Compound	Space group	System	Method	Remark	Result
bixbyite indium sesquioxide	-	interstitial Ga (Ga_i) diffusion, q = +3	RPA+ on HSE06's orbitals	this method missed its lab check	ΔE_m for three-dimensional migration 1.09 eV
In3S4	Fd-3m, #227	(111) slab, terminated by a half-occupied layer of In over In and 3 S	DFT (r2SCAN)	-	In surface-atom displacement along the outward normal, referenced to the slab center 0.16 Å